PBE gives GaSc₃O₆ in R32 (R32 order with 50% unlike pairs) a volume of 11.5 Å³/atom.